Substitutional germanium in alpha-Co [P63/mmc] (6.25% Ge-doped) was studied in PBEsol, where its cell parameter a equals 2.463 Å, its cell length c equals 3.994 Å, its ⟨d⟩ from the doped site to its 12 NNs equals 2.486 Å and its ΔV/V (per-atom volumes) equals 1.242 %.
Within r²SCAN, tetragonal IrO4Ti [I41md] is found to have a cell parameter a of 6.508 Å, a cell length c of 6.003 Å, a ρ of 7.943 g/cm^3, a mean nearest-neighbor separation of 1.938 Å and a closest atom–atom distance of 1.918 Å.
A (11-20) slab of hexagonal ordered In1.5Al0.5O3 [P-6m2] (6.8 Å thin film) was studied in vdW-DF3-opt2, where its electron affinity (EA) equals 5.17 eV.
Within HSE06, substitutional iodine on the tellurium site (next to 3 Ge and 3 Sc) in a sheet of GeScTe3 (substituted fraction x = 1/12) is found to have an electronic DOS in a window of about ±0.4 eV centered on the Fermi energy of 0.315 states/eV per atom.
orthorhombic GaIr2Ni5 [Fmmm] was studied in r²SCAN, where its K0 equals 245 GPa.
A slab cut parallel to the (001) plane of NiPt (thickness ~8 Å, Ru replacing the outermost Ni atoms) was studied in HSE06 (remark: doubtful: the cells may be in different spin or electronic states, so their differences needn't come from the stated change), where its WF equals 5.30 eV.
In the lab, HfO3Sr (cubic perovskite, Pm-3m) shows a band gap of 6.1 eV. orthorhombic HfO3Sr [Cmcm] was studied in DD-PBE0, where its computed widest band gap in the vicinity of the Fermi level equals 6.204 eV and its computed energy gap between occupied and unoccupied states equals 6.204 eV.
A (100) slab of orthorhombic BaLaNO [Pca21] (11.1 Å thin film) was studied in r²SCAN, where its computed band gap equals 1.03 eV.
Within HSE06, monoclinic BaSSe5Ta2 [Cm] is found to have an effective mass of electrons of 0.81 m_e.
Within PBEsol, substitutional palladium on the gold site (next to 7 Ag, 3 Au and 2 Sn) in monoclinic Ag5Au5Sn2 [C2/m] (substituted fraction x = 1/15) (remark: doubtful) is found to have a substitution energy of -0.35 eV.
A neutral Y vacancy in Mg3Y3PdGa2 [P31m] (27-atom cell) was studied in r²SCAN, where its electronic DOS in a window of about ±0.4 eV centered on the Fermi energy equals 0.714 states/eV per atom.
A (110) slab of orthorhombic Ag3Pd5 [Fmmm] (9.1 Å thin film) was studied in HSE06 (remark: doubtful: it includes the strain energy of another functional's geometry), where its surface energy equals 1.08 J m⁻².